formula & symmetry & case & method & result \\
\hline
CaPd2Sb & #166 & antimony-121 Mössbauer spectra & r2SCAN & isomer shift against InSb (Sb) 2.20 mm/s; quadrupole coupling (Sb) -1.05 mm/s; field gradient Vzz (Sb) 2.38 ×10²¹ V/m²; field gradient's asymmetry (Sb) 0.00 \\
SrMgPd4Sb2 & #166 & antimony-121 Mössbauer spectra & r2SCAN & isomer shift against InSb (Sb) 1.67 mm/s; quadrupole coupling (Sb) 1.65 mm/s; field gradient Vzz (Sb) -3.76 ×10²¹ V/m²; field gradient's asymmetry (Sb) 0.00 \\
SrPd7Sb2P2 & C2/m & 121Sb Mössbauer spectrum & r2SCAN & isomer shift against InSb (Sb) -0.62 mm/s; quadrupole coupling (Sb) 4.56 mm/s; field gradient Vzz (Sb) -10.4 ×10²¹ V/m²; field gradient's asymmetry (Sb) 0.72 \\
SrGa2Sb2 & #166 & antimony-121 Mössbauer spectra & r2SCAN+rVV10 & isomer shift against InSb (Sb) 0.97 mm/s; quadrupole coupling (Sb) 5.99 mm/s; field gradient Vzz (Sb) -13.7 ×10²¹ V/m²; field gradient's asymmetry (Sb) 0.00 \\
Ca2Ir4Ge3Sb & P-4m2 & 121Sb Mössbauer spectrum & r2SCAN & isomer shift against InSb (Sb) 2.31 mm/s; quadrupole coupling (Sb) 5.64 mm/s; field gradient Vzz (Sb) -12.9 ×10²¹ V/m²; field gradient's asymmetry (Sb) 0.00 \\
LaNi2SbAs & #129 & antimony-121 Mössbauer spectra & r2SCAN & isomer shift against InSb (Sb) 2.14 mm/s; quadrupole coupling (Sb) -1.63 mm/s; field gradient Vzz (Sb) 3.71 ×10²¹ V/m²; field gradient's asymmetry (Sb) 0.00 \\
Pd3SnSb & Cm & 121Sb Mössbauer spectrum & r2SCAN & isomer shift against InSb (Sb) 0.30 mm/s; quadrupole coupling (Sb) -4.30 mm/s; field gradient Vzz (Sb) 9.81 ×10²¹ V/m²; field gradient's asymmetry (Sb) 0.24 \\
Mg8In2Sb & #12 & antimony-121 Mössbauer spectra & r2SCAN & isomer shift against InSb (Sb) -0.97 mm/s; quadrupole coupling (Sb) -1.67 mm/s; field gradient Vzz (Sb) 3.81 ×10²¹ V/m²; field gradient's asymmetry (Sb) 0.36 \\
BiGeSbO6 & P312 & 121Sb Mössbauer spectrum & r2SCAN & isomer shift against InSb (Sb) 7.95 mm/s; quadrupole coupling (Sb) -2.17 mm/s; field gradient Vzz (Sb) 4.94 ×10²¹ V/m²; field gradient's asymmetry (Sb) 0.00 \\
PbSb2O6-type MnSb2O6 & - & antimony-121 Mössbauer spectra & r2SCAN & isomer shift against InSb (Sb) 7.85 mm/s; quadrupole coupling (Sb) -2.61 mm/s; field gradient Vzz (Sb) 5.95 ×10²¹ V/m²; field gradient's asymmetry (Sb) 0.00 \\
γ-MgAgSb & - & antimony-121 Mössbauer spectra & r2SCAN & isomer shift against InSb (Sb) 1.64 mm/s; quadrupole coupling (Sb) 0.00 mm/s \\
CeRhSb & Pnma & 121Sb Mössbauer spectrum & r2SCAN & isomer shift against InSb (Sb) 1.76 mm/s; quadrupole coupling (Sb) -3.14 mm/s; field gradient Vzz (Sb) 7.16 ×10²¹ V/m²; field gradient's asymmetry (Sb) 0.02 \\
Hf4SbAsP2 & #187 & antimony-121 Mössbauer spectra & r2SCAN & isomer shift against InSb (Sb) 1.57 mm/s; quadrupole coupling (Sb) 1.01 mm/s; field gradient Vzz (Sb) -2.31 ×10²¹ V/m²; field gradient's asymmetry (Sb) 0.00 \\
NaHgSb & #186 & antimony-121 Mössbauer spectra & r2SCAN+rVV10 & isomer shift against InSb (Sb) -0.06 mm/s; quadrupole coupling (Sb) 0.73 mm/s; field gradient Vzz (Sb) -1.67 ×10²¹ V/m²; field gradient's asymmetry (Sb) 0.00 \\
Hf3CSb & #63 & antimony-121 Mössbauer spectra & r2SCAN & isomer shift against InSb (Sb) 2.27 mm/s; quadrupole coupling (Sb) 2.89 mm/s; field gradient Vzz (Sb) -6.58 ×10²¹ V/m²; field gradient's asymmetry (Sb) 0.82 \\
La4BiSbN & Cmcm & 121Sb Mössbauer spectrum & r2SCAN+rVV10 & isomer shift against InSb (Sb) 1.46 mm/s; quadrupole coupling (Sb) -2.29 mm/s; field gradient Vzz (Sb) 5.23 ×10²¹ V/m²; field gradient's asymmetry (Sb) 0.48 \\
CoCuSb & P4/nmm & 121Sb Mössbauer spectrum & r2SCAN & isomer shift against InSb (Sb) 0.65 mm/s; quadrupole coupling (Sb) 5.34 mm/s; field gradient Vzz (Sb) -12.2 ×10²¹ V/m²; field gradient's asymmetry (Sb) 0.00 \\
Ti2SbTe2 & R-3m & 121Sb Mössbauer spectrum & r2SCAN+rVV10 & isomer shift against InSb (Sb) 1.19 mm/s; quadrupole coupling (Sb) 2.37 mm/s; field gradient Vzz (Sb) -5.41 ×10²¹ V/m²; field gradient's asymmetry (Sb) 0.00 \\
Ba6Sb2AsSe & P21/c & 121Sb Mössbauer spectrum & r2SCAN+rVV10 & isomer shift against InSb (Sb) 0.91 mm/s; quadrupole coupling (Sb) 2.61 mm/s; field gradient Vzz (Sb) -5.96 ×10²¹ V/m²; field gradient's asymmetry (Sb) 0.91 \\
CsSb4F13 & #82 & antimony-121 Mössbauer spectra & r2SCAN & isomer shift against InSb (Sb) -6.48 mm/s; quadrupole coupling (Sb) 16.39 mm/s; field gradient Vzz (Sb) -37.4 ×10²¹ V/m²; field gradient's asymmetry (Sb) 0.13 \\
K2USb2Se6 & #12 & antimony-121 Mössbauer spectra & r2SCAN+rVV10 & isomer shift against InSb (Sb) -8.13 mm/s; quadrupole coupling (Sb) 1.49 mm/s; field gradient Vzz (Sb) -3.40 ×10²¹ V/m²; field gradient's asymmetry (Sb) 0.50 \\
LaSbO & #139 & antimony-121 Mössbauer spectra & r2SCAN & isomer shift against InSb (Sb) -1.30 mm/s; quadrupole coupling (Sb) 18.43 mm/s; field gradient Vzz (Sb) -42.0 ×10²¹ V/m²; field gradient's asymmetry (Sb) 0.17 \\
Pd4InSb & Pnma & 121Sb Mössbauer spectrum & r2SCAN & isomer shift against InSb (Sb) 1.27 mm/s; quadrupole coupling (Sb) -5.61 mm/s; field gradient Vzz (Sb) 12.8 ×10²¹ V/m²; field gradient's asymmetry (Sb) 0.62 \\
Pt15Zn4Sb & #123 & antimony-121 Mössbauer spectra & r2SCAN & isomer shift against InSb (Sb) -0.02 mm/s; quadrupole coupling (Sb) -2.76 mm/s; field gradient Vzz (Sb) 6.29 ×10²¹ V/m²; field gradient's asymmetry (Sb) 0.00 \\
Fr2SbF8 & #12 & antimony-121 Mössbauer spectra & r2SCAN & isomer shift against InSb (Sb) 9.98 mm/s; quadrupole coupling (Sb) 1.38 mm/s; field gradient Vzz (Sb) -3.14 ×10²¹ V/m²; field gradient's asymmetry (Sb) 0.26 \\
PtBiSb & #198 & antimony-121 Mössbauer spectra & r2SCAN & isomer shift against InSb (Sb) -0.37 mm/s; quadrupole coupling (Sb) -1.38 mm/s; field gradient Vzz (Sb) 3.15 ×10²¹ V/m²; field gradient's asymmetry (Sb) 0.00 \\
LiZrSbS4 & #74 & antimony-121 Mössbauer spectra & r2SCAN & isomer shift against InSb (Sb) -8.15 mm/s; quadrupole coupling (Sb) -1.46 mm/s; field gradient Vzz (Sb) 3.33 ×10²¹ V/m²; field gradient's asymmetry (Sb) 0.95 \\
Ba2Au7Sb & #115 & antimony-121 Mössbauer spectra & r2SCAN & isomer shift against InSb (Sb) -1.21 mm/s; quadrupole coupling (Sb) 9.42 mm/s; field gradient Vzz (Sb) -21.5 ×10²¹ V/m²; field gradient's asymmetry (Sb) 0.00 \\
Au3Sb2 & C2/c & 121Sb Mössbauer spectrum & r2SCAN & isomer shift against InSb (Sb) -1.59 mm/s; quadrupole coupling (Sb) 3.88 mm/s; field gradient Vzz (Sb) 8.84 ×10²¹ V/m²; field gradient's asymmetry (Sb) 0.98 \\
La2PbSb & Cmcm & 121Sb Mössbauer spectrum & r2SCAN+rVV10 & isomer shift against InSb (Sb) 1.07 mm/s; quadrupole coupling (Sb) 1.71 mm/s; field gradient Vzz (Sb) -3.90 ×10²¹ V/m²; field gradient's asymmetry (Sb) 0.04 \\
ScSbO3 & #15 & antimony-121 Mössbauer spectra & r2SCAN & isomer shift against InSb (Sb) -4.63 mm/s; quadrupole coupling (Sb) 16.25 mm/s; field gradient Vzz (Sb) -37.1 ×10²¹ V/m²; field gradient's asymmetry (Sb) 0.36 \\
La5Rh2Sb & #140 & antimony-121 Mössbauer spectra & r2SCAN & isomer shift against InSb (Sb) 1.42 mm/s; quadrupole coupling (Sb) 0.52 mm/s; field gradient Vzz (Sb) -1.19 ×10²¹ V/m²; field gradient's asymmetry (Sb) 0.00 \\